Crystal, Space group, Theory, Mean electron effective mass [electron masses]
CaSn₃Ta₄O₁₄, R3̄m, GGA-PBEsol, 0.88